* MnO2 (space group Pbca): r2SCAN+U E_form -1.8 eV per atom [experimental value: MnO2 (pyrolusite, P42/mnm): formation enthalpy -520.03 kJ/mol (298 K)]